Within G0W0@r2SCAN, Sc2S (P4/nmm) is found to have an excited-electron lifetime at 2 eV from one-shot GW of 2.88 fs, an electron inelastic mean free path λ at 2 eV in the G0W0 approximation of 0.7 nm, an electron inelastic mean free path λ at 5 eV in the G0W0 approximation of 0.3 nm, a G0W0 quasiparticle lifetime of holes 2 eV below the Fermi level of 1.3 fs and an inelastic mean free path (IMFP) of 2 eV holes from G₀W₀ of 0.6 nm.

Ni6GaAs (P4/mmm) was studied in G0W0@r2SCAN, where its excited-electron lifetime at 2 eV from one-shot GW equals 6.3 fs, its electron inelastic mean free path λ at 2 eV in the G0W0 approximation equals 5.0 nm, its electron inelastic mean free path λ at 5 eV in the G0W0 approximation equals 1.6 nm, its G0W0 quasiparticle lifetime of holes 2 eV below the Fermi level equals 2.0 fs and its inelastic mean free path (IMFP) of 2 eV holes from G₀W₀ equals 0.3 nm.

Within G0W0@r2SCAN, Sc2CoGa8 (P4/mmm) (start: r²SCAN) is found to have an excited-electron lifetime at 2 eV from one-shot GW of 12.1 fs, an electron inelastic mean free path λ at 2 eV in the G0W0 approximation of 4.3 nm, a G0W0 quasiparticle lifetime of holes 2 eV below the Fermi level of 6.7 fs, an inelastic mean free path (IMFP) of 2 eV holes from G₀W₀ of 2.5 nm and an electron inelastic mean free path λ at 5 eV in the G0W0 approximation of 1.0 nm.

Within G0W0@r2SCAN, Sr3Zn4Al2 (C2/m) is found to have an excited-electron lifetime at 2 eV from one-shot GW of 4.4 fs, an electron inelastic mean free path λ at 2 eV in the G0W0 approximation of 2.0 nm, an electron inelastic mean free path λ at 5 eV in the G0W0 approximation of 0.75 nm, a G0W0 quasiparticle lifetime of holes 2 eV below the Fermi level of 2.2 fs and an inelastic mean free path (IMFP) of 2 eV holes from G₀W₀ of 1.2 nm.

Within G0W0@r2SCAN, AuSi (P63/mmc) is found to have an excited-electron lifetime at 2 eV from one-shot GW of 8.7 fs, an electron inelastic mean free path λ at 2 eV in the G0W0 approximation of 10.9 nm, an electron inelastic mean free path λ at 5 eV in the G0W0 approximation of 2.1 nm, a G0W0 quasiparticle lifetime of holes 2 eV below the Fermi level of 11.1 fs and an inelastic mean free path (IMFP) of 2 eV holes from G₀W₀ of 9.2 nm.

Within G0W0@r2SCAN, Zr3GeN2 (P63/mmc) is found to have an excited-electron lifetime at 2 eV from one-shot GW of 7.5 fs, an electron inelastic mean free path λ at 2 eV in the G0W0 approximation of 3.5 nm, an electron inelastic mean free path λ at 5 eV in the G0W0 approximation of 0.6 nm, a G0W0 quasiparticle lifetime of holes 2 eV below the Fermi level of 6.8 fs and an inelastic mean free path (IMFP) of 2 eV holes from G₀W₀ of 3.7 nm.

Zr4ZnSi (P4/mcc) was studied in G0W0@r2SCAN, where its excited-electron lifetime at 2 eV from one-shot GW equals 4.8 fs, its electron inelastic mean free path λ at 2 eV in the G0W0 approximation equals 1.5 nm, its electron inelastic mean free path λ at 5 eV in the G0W0 approximation equals 0.3 nm, its G0W0 quasiparticle lifetime of holes 2 eV below the Fermi level equals 2.2 fs and its inelastic mean free path (IMFP) of 2 eV holes from G₀W₀ equals 0.7 nm.

Within G0W0@r2SCAN, ZrRu2Au (P4/mmm) is found to have an excited-electron lifetime at 2 eV from one-shot GW of 7.9 fs, an electron inelastic mean free path λ at 2 eV in the G0W0 approximation of 2.1 nm, an electron inelastic mean free path λ at 5 eV in the G0W0 approximation of 1.7 nm, a G0W0 quasiparticle lifetime of holes 2 eV below the Fermi level of 3.3 fs and an inelastic mean free path (IMFP) of 2 eV holes from G₀W₀ of 1.0 nm.

Ti4CN3 (R-3m) was studied in G0W0@r2SCAN, where its excited-electron lifetime at 2 eV from one-shot GW equals 3.6 fs, its electron inelastic mean free path λ at 2 eV in the G0W0 approximation equals 0.8 nm, its electron inelastic mean free path λ at 5 eV in the G0W0 approximation equals 0.3 nm, its G0W0 quasiparticle lifetime of holes 2 eV below the Fermi level equals 10.8 fs and its inelastic mean free path (IMFP) of 2 eV holes from G₀W₀ equals 5.7 nm.

Within G0W0@r2SCAN, InTa2Se4 (Imm2) is found to have an excited-electron lifetime at 2 eV from one-shot GW of 9.6 fs, an electron inelastic mean free path λ at 2 eV in the G0W0 approximation of 3.2 nm, an electron inelastic mean free path λ at 5 eV in the G0W0 approximation of 0.8 nm, a G0W0 quasiparticle lifetime of holes 2 eV below the Fermi level of 6.5 fs and an inelastic mean free path (IMFP) of 2 eV holes from G₀W₀ of 1.94 nm.

Within G0W0@r2SCAN, ZrOsSi (Pnma) is found to have an excited-electron lifetime at 2 eV from one-shot GW of 9.8 fs, an electron inelastic mean free path λ at 2 eV in the G0W0 approximation of 2.5 nm, an electron inelastic mean free path λ at 5 eV in the G0W0 approximation of 0.7 nm, a G0W0 quasiparticle lifetime of holes 2 eV below the Fermi level of 6.3 fs and an inelastic mean free path (IMFP) of 2 eV holes from G₀W₀ of 1.2 nm.

Within G0W0@r2SCAN, Y5SbSe4 (Immm) is found to have an excited-electron lifetime at 2 eV from one-shot GW of 4.1 fs, an electron inelastic mean free path λ at 2 eV in the G0W0 approximation of 1.82 nm, an electron inelastic mean free path λ at 5 eV in the G0W0 approximation of 0.6 nm, a G0W0 quasiparticle lifetime of holes 2 eV below the Fermi level of 8.3 fs and an inelastic mean free path (IMFP) of 2 eV holes from G₀W₀ of 3.6 nm.